{"formula": "Hf2MoGa", "sg": "P4/mmm", "xc": "r²SCAN", "R(450 nm) [%]": 52, "R(550 nm) [%]": 48, "R(633 nm) [%]": 47, "R(650 nm) [%]": 47}
{"formula": "rhombohedral Al6ZnPdSr2", "sg": "R-3", "xc": "r²SCAN", "R(450 nm) [%]": 60, "R(550 nm) [%]": 59, "R(633 nm) [%]": 59, "R(650 nm) [%]": 59}
{"formula": "La2RuAgZn", "sg": "P21/m", "xc": "r²SCAN", "R(450 nm) [%]": 57, "R(550 nm) [%]": 57, "R(633 nm) [%]": 57, "R(650 nm) [%]": 57}
{"formula": "orthorhombic Sn3Nb12Sb", "sg": "Pmmm", "xc": "r²SCAN", "R(450 nm) [%]": 54, "R(550 nm) [%]": 54, "R(633 nm) [%]": 57, "R(650 nm) [%]": 57}
{"formula": "Ti2Co4Al3", "sg": "P-3m1", "xc": "r²SCAN", "R(450 nm) [%]": 56, "R(550 nm) [%]": 54, "R(633 nm) [%]": 48, "R(650 nm) [%]": 47}
{"formula": "monoclinic PdNi4N", "sg": "C2/c", "xc": "r²SCAN", "R(450 nm) [%]": 54, "R(550 nm) [%]": 57, "R(633 nm) [%]": 60, "R(650 nm) [%]": 60}
{"formula": "orthorhombic Sn4Ba", "sg": "Cmcm", "xc": "r²SCAN", "R(450 nm) [%]": 69, "R(550 nm) [%]": 72, "R(633 nm) [%]": 73, "R(650 nm) [%]": 74}
{"formula": "rhombohedral ZnAg2Ba", "sg": "R3m", "xc": "r²SCAN", "R(450 nm) [%]": 57, "R(550 nm) [%]": 64, "R(633 nm) [%]": 66, "R(650 nm) [%]": 66}
{"formula": "cubic AuMgGe", "sg": "F-43m", "xc": "r²SCAN", "R(450 nm) [%]": 30, "R(550 nm) [%]": 32, "R(633 nm) [%]": 65, "R(650 nm) [%]": 67}
{"formula": "monoclinic Au3PdLa", "sg": "P21/m", "xc": "r²SCAN", "R(450 nm) [%]": 48, "R(550 nm) [%]": 47, "R(633 nm) [%]": 49, "R(650 nm) [%]": 50}
{"formula": "ScZrCoZn", "sg": "F-43m", "xc": "r²SCAN", "R(450 nm) [%]": 40, "R(550 nm) [%]": 46, "R(633 nm) [%]": 54, "R(650 nm) [%]": 55}
{"formula": "SrYPd4", "sg": "F-43m", "xc": "r²SCAN", "R(450 nm) [%]": 51, "R(550 nm) [%]": 50, "R(633 nm) [%]": 61, "R(650 nm) [%]": 62}